Computed values

PET-MAD-S 1.6+D3(BJ) (machine-learned potential) gives Rb2CdZnSb2 [#187] a V/N of 34 A^3/atom.
r2SCAN meta-GGA predicts that MgCeSn [#139] (+3% biaxial strain in the (100) plane) has a V/N of 29 A^3/atom.
SevenNet-l3i5 (machine-learned potential) predicts that Ga2TaBiO8 [Cmmm] has a V/N of 12 A^3/atom.
MS2 gives Sc3InO [Pmmm] a V/N of 18 A^3/atom.
OFR2 predicts that Ti4MgC2P [#187] has a V/N of 14 A^3/atom.
PET-MAD-S 1.6 (machine-learned potential) predicts that Pd3Au3Cu3InSn2 [#2] has a V/N of 16 A^3/atom.
DFT (PBEsol) gives SrPd2P4 [#139] a V/N of 19 A^3/atom.
PET-MAD-S 1.6+D3(BJ) (machine-learned potential) predicts that SrCa5Sb3At3 [#8] (at 6 GPa) has a V/N of 31 A^3/atom.
LAK gives IrPtAl2 [#123] a V/N of 14 A^3/atom.
SCAN+rVV10 gives CdGeSe2 [#123] a V/N of 22 A^3/atom.
MACE-MPA-0 (machine-learned potential) gives TaRh [#63] a V/N of 16 A^3/atom.
r2SCAN meta-GGA predicts that YNb3Al8 [R3m] has a V/N of 17 A^3/atom.
r2SCAN meta-GGA predicts that TaMo7 [#123] has a V/N of 16 A^3/atom.
DFT-LDA predicts that RuPt3 [#221] has a V/N of 14 A^3/atom.
DFT (PBEsol) predicts that Ca3Al [#221] has a V/N of 31 A^3/atom.
DFT (PBEsol) gives VMoSi3Ge [#8] (+4.5% biaxial strain in the (100) plane) a V/N of 14 A^3/atom.
HSE06 hybrid DFT gives Mg2CdHgZn2Te6 [P2] (+1.2% biaxial strain in the (001) plane) a V/N of 29 A^3/atom.
vdW-DF predicts that Na2CaSnBr6 [#146] has a V/N of 34 A^3/atom.
r2SCAN+D3(BJ)-ATM predicts that Sc3Cu2Zn [#123] has a V/N of 17 A^3/atom.
r2SCAN meta-GGA predicts that BaSrSc2S6 [Cm] has a V/N of 26 A^3/atom.
r2SCAN meta-GGA gives Ag4TiTe4 [#121] (-4.5% biaxial strain in the (110) plane) a V/N of 28 A^3/atom.
SG4 predicts that Ca6AlPbO2 [#225] has a V/N of 22 A^3/atom.
DFT (PBEsol) gives YCuSnSeS2 [#9] a V/N of 21 A^3/atom.
HSE03 predicts that Ni5SiAs [P4/mmm] has a V/N of 12 A^3/atom.